{"compound": "hcp nickel", "system": "Pd_{Ni} center, 1/36 substitution", "method": "r2SCAN", "substitution energy [eV]": 0.27}
{"compound": "orthorhombic Mg2TiSiN4", "space_group": "Pmn2_1", "system": "As_{N} center (site 1 of 3), 1/16 substitution", "method": "LDA", "remark": "doubtful: it includes the strain energy of another functional's geometry", "substitution energy [eV]": 4.52}
{"compound": "monoclinic ZrSn3S6Te2", "space_group": "Cm", "system": "Cl_{S} center (site 2 of 4), 1/12 substitution", "method": "PBEsol", "substitution energy [eV]": -0.71}
{"compound": "rhombohedral YNbNi2Sn2", "space_group": "R3m", "system": "Ba_{Y} center, 1/4 substitution", "method": "optB88-vdW", "substitution energy [eV]": 2.46}
{"compound": "cubic V3W5", "space_group": "Im-3m", "system": "Nb_{W} center (next to 6 V and 2 W), 1/20 substitution", "method": "r2SCAN+SOC", "substitution energy [eV]": 0.29}
{"compound": "1T-SnSe2", "space_group": "P-3m1", "system": "Ir substituting for Sn, 1 in 9", "method": "rev-vdW-DF2", "remark": "doubtful: it includes the strain energy of another functional's geometry", "substitution energy [eV]": -0.04}
{"compound": "cubic TiWMn4", "space_group": "F-43m", "system": "Mg_{Ti} center, 1/4 substitution", "method": "r2SCAN", "substitution energy [eV]": 1.47}
{"compound": "monoclinic Cd5S3Se2", "space_group": "C2", "system": "In_{Cd} center (site 1 of 3), 1/15 substitution", "method": "PBEsol", "substitution energy [eV]": 0.74}
{"compound": "GdV4Mn3O12", "space_group": "Im-3", "system": "Co substituting for Mn, 1 in 6", "method": "PBEsol", "substitution energy [eV]": 1.42}
{"compound": "Ti2GaC MAX phase", "space_group": "P63/mmc", "system": "Hf substituting for Ti, 1 in 16", "method": "r2SCAN", "substitution energy [eV]": 0.20}
{"compound": "TaPd6Bi", "space_group": "P4/mmm", "system": "Pt substituting for Pd (next to 8 Pd and 4 Ta), 1 in 24", "method": "HSE06", "substitution energy [eV]": -0.32}
{"compound": "TaWMo5", "space_group": "I4mm", "system": "Ti substituting for Mo (site 1 of 5), 1 in 25", "method": "PET-MAD-S 1.6 (machine-learned potential)", "substitution energy [eV]": -0.06}
{"compound": "La2PdAl2", "space_group": "C2/m", "system": "Ga substituting for Al (4-fold site), 1 in 12", "method": "PET-OMat-S (machine-learned potential)", "substitution energy [eV]": -0.18}
{"compound": "Bi3Te2S", "space_group": "P-3m1", "system": "Co substituting for Bi (next to 6 Te), 1 in 18", "method": "LDA", "remark": "doubtful: it includes the strain energy of another functional's geometry", "substitution energy [eV]": 1.37}
{"compound": "orthorhombic BaFeNiP2", "space_group": "Imm2", "system": "Cs_{Ba} center, 1/6 substitution", "method": "PBEsol", "substitution energy [eV]": 1.79}
{"compound": "InGa3", "space_group": "P4mm", "system": "Cd substituting for In, 1 in 8", "method": "PBEsol+D3", "remark": "doubtful: it includes the strain energy of another functional's geometry", "substitution energy [eV]": -0.04}
{"compound": "trigonal Sr3Ga3Ge2TaO14", "space_group": "P321", "system": "Pb_{Ga} center, 1/6 substitution", "method": "r2SCAN+rVV10", "substitution energy [eV]": 4.15}
{"compound": "BiBr", "space_group": "P-1", "system": "Pb substituting for Bi (site 1 of 4), 1 in 16", "method": "PBEsol+D3(BJ)", "remark": "doubtful: it relaxed to a cell whose proportions differ from the given one's by over 8%", "substitution energy [eV]": -0.07}
{"compound": "argutite (germanium(IV) oxide)", "system": "Ru_{Ge} center, 1/16 substitution", "method": "PBEsol", "substitution energy [eV]": 2.48}
{"compound": "orthorhombic ScIn2AlN4", "space_group": "Amm2", "system": "Hf_{Sc} center, 1/4 substitution", "method": "vdW-DF3-opt1", "remark": "doubtful: it includes the strain energy of another functional's geometry", "substitution energy [eV]": 0.45}
{"compound": "orthorhombic Cd3Zn5Te8", "space_group": "Pmm2", "system": "Bi_{Te} center (site 5 of 6), 1/16 substitution", "method": "PET-OMat-S (machine-learned potential)", "substitution energy [eV]": 1.73}
{"compound": "chalcopyrite CuBS2", "system": "Zr_{Cu} center, 1/10 substitution", "method": "HSE06", "remark": "doubtful: it includes the strain energy of another functional's geometry", "substitution energy [eV]": 2.55}
{"compound": "monoclinic In4GaAlSb6", "space_group": "C2", "system": "Si_{In} center (site 2 of 4), 1/12 substitution", "method": "MACE-MPA-0 (machine-learned potential)", "substitution energy [eV]": 0.69}
{"compound": "orthorhombic La4SbSe3", "space_group": "Pmmm", "system": "S_{Se} center (site 2 of 2), 1/12 substitution", "method": "HSE06", "substitution energy [eV]": -0.12}